Computed values

At the r²SCAN level, Li7MnTa8O24 [C2/m] shows a crystal density of 7.22 g/cm^3, an E_hull (compound itself excluded from the hull) of 124 meV per atom and an energy of cohesion of 6.43 eV/atom.

At the r²SCAN level, Zr2Tc3Si4 [P21/c] shows a crystal density of 7.22 g/cm^3, an E_hull (compound itself excluded from the hull) of 27 meV per atom, an energy of cohesion of 6.22 eV/atom and a N(EF) of 0.62 per eV per atom.

At the r²SCAN level, Y3Fe2Ga3O12 garnet shows a crystal density of 5.52 g/cm^3, an E_hull (compound itself excluded from the hull) of 10 meV per atom and an energy of cohesion of 5.92 eV/atom.

According to r²SCAN, SrCaLaBiO6 [Pc] has a crystal density of 6.37 g/cm^3, an E_hull (compound itself excluded from the hull) of -24 meV per atom and an energy of cohesion of 5.36 eV/atom.

At the r2SCAN+rVV10 level, KCd(CO3)F [P-6c2, no. 188] shows a crystal density of 3.86 g/cm^3, an E_hull (compound itself excluded from the hull) of -14 meV per atom and an energy of cohesion of 4.74 eV/atom.

At the r²SCAN level, Gd3Sc5O12 [Ia-3d, no. 230] shows a crystal density of 5.54 g/cm^3, an E_hull (compound itself excluded from the hull) of 91 meV per atom and an energy of cohesion of 7.04 eV/atom.

At the r²SCAN level, Ba3P4 [Fdd2] shows a crystal density of 4.18 g/cm^3, an E_hull (compound itself excluded from the hull) of -34 meV per atom and an energy of cohesion of 3.98 eV/atom.

According to r²SCAN, Ba3InAs3 [Pnma, no. 62] has a crystal density of 5.24 g/cm^3, an E_hull (compound itself excluded from the hull) of -38 meV per atom and an energy of cohesion of 3.67 eV/atom.

According to r2SCAN+rVV10, 2H-GaS has a crystal density of 3.93 g/cm^3, an E_hull (compound itself excluded from the hull) of -91 meV per atom and an energy of cohesion of 3.83 eV/atom. When it is measured, the density is 3.86 g/cm³ (hexagonal (lamellar)).

At the r²SCAN level, La5Al2 [C2/c, no. 15] shows a crystal density of 5.64 g/cm^3, an E_hull (compound itself excluded from the hull) of 50 meV per atom, an energy of cohesion of 4.07 eV/atom and a N(EF) of 1.01 per eV per atom.

According to r²SCAN, CaSnSiO5 [C2/c, no. 15] has a crystal density of 4.52 g/cm^3, an E_hull (compound itself excluded from the hull) of -3 meV per atom and an energy of cohesion of 5.75 eV/atom. When it is measured, the density is 4.3 g/cm³ (malayaite).

According to r²SCAN, Co3Sn4 [C2/m, no. 12] has a crystal density of 8.61 g/cm^3, an E_hull (compound itself excluded from the hull) of 73 meV per atom, an energy of cohesion of 3.78 eV/atom and a N(EF) of 0.48 per eV per atom.

At the r²SCAN level, ZnHfO3 [R3c, no. 161] shows a crystal density of 8.40 g/cm^3 and an energy of cohesion of 6.14 eV/atom.

According to r²SCAN, ErPO4 [I41/amd, no. 141] has a crystal density of 6.24 g/cm^3 and an E_hull (compound itself excluded from the hull) of -183 meV per atom.

At the r2SCAN+rVV10 level, Ho2Te3 [Fddd, no. 70] shows a crystal density of 6.95 g/cm^3 and an E_hull (compound itself excluded from the hull) of -102 meV per atom.

According to r²SCAN, CaFe6Al6 [Immm, no. 71] has a crystal density of 4.83 g/cm^3, an E_hull (compound itself excluded from the hull) of 31 meV per atom, an energy of cohesion of 4.21 eV/atom and a N(EF) of 0.45 per eV per atom.

According to r²SCAN, Ba3Bi2TeO9 [P-3c1, no. 165] has a crystal density of 7.39 g/cm^3, an E_hull (compound itself excluded from the hull) of -4 meV per atom and an energy of cohesion of 4.65 eV/atom.

At the r2SCAN+rVV10 level, orthorhombic GeS [Pnma, no. 62] (treated as non-magnetic) shows a crystal density of 4.12 g/cm^3 and an energy of cohesion of 3.85 eV/atom. In experiments on GeS (Pnma), the cohesive energy is 715 kJ/mol (heats of formation). In experiments on GeS (orthorhombic, Pnma), the density is 4.24 g/cm³.

According to HSE06+D3, RbErHgTe3 [Cmcm, no. 63] has a crystal density of 7.14 g/cm^3 and an E_hull (compound itself excluded from the hull) of -4 meV per atom.

At the r2SCAN+rVV10 level, Rb2TeSe4 [C2/m] shows a crystal density of 4.57 g/cm^3, an E_hull (compound itself excluded from the hull) of -26 meV per atom and an energy of cohesion of 2.89 eV/atom.

According to r²SCAN, T′-phase La2CuO4 has a crystal density of 6.69 g/cm^3, an E_hull (compound itself excluded from the hull) of -7 meV per atom and an energy of cohesion of 6.18 eV/atom. In experiments on La2CuO4 (Cmce), the density is 7.03 g/cm³ (single crystal, annealed in N2).

At the r²SCAN level, Ba2Al7Si [P-4m2, no. 115] shows a crystal density of 3.50 g/cm^3, an E_hull (compound itself excluded from the hull) of 46 meV per atom, an energy of cohesion of 3.64 eV/atom and a N(EF) of 0.21 per eV per atom.

According to r2SCAN+rVV10, Nb3Te2 [I4/mmm, no. 139] (treated as non-magnetic) has a crystal density of 7.86 g/cm^3, an energy of cohesion of 5.48 eV/atom and a N(EF) of 0.509 per eV per atom.

According to r2SCAN+rVV10, Cd2AuInSe2S2 [Cm, no. 8] has a crystal density of 5.96 g/cm^3, an E_hull (compound itself excluded from the hull) of 116 meV per atom and an energy of cohesion of 3.11 eV/atom.